Calculated properties

crystal  functional  remark  result
amorphous Zr59Y21Ti20 oxide  r2SCAN+rVV10  a learned potential made the glass  average O Born effective charge Z* -2.56 e; average Ti Born effective charge Z* 4.75 e; average Y Born effective charge Z* 3.99 e; average Zr Born effective charge Z* 5.17 e
non-crystalline Y2O3-Al2O3-SiO2 (22 mol% Al2O3 and 12.2 mol% Y2O3, balance SiO2)  r2SCAN+rVV10  a learned potential made the glass  average Al Born effective charge Z* 2.74 e; average O Born effective charge Z* -1.78 e; average Si Born effective charge Z* 3.20 e; average Y Born effective charge Z* 3.59 e
amorphous Ta95Si5 oxide  r2SCAN+rVV10  a learned potential made the glass  average O Born effective charge Z* -2.45 e; average Si Born effective charge Z* 4.15 e; average Ta Born effective charge Z* 6.19 e
non-crystalline gallium indium zinc oxide (Ga0.65In0.27Zn0.08O1.46)  r2SCAN+rVV10  a learned potential made the glass  average Ga Born effective charge Z* 2.95 e; average In Born effective charge Z* 3.27 e; average O Born effective charge Z* -2.04 e; average Zn Born effective charge Z* 2.16 e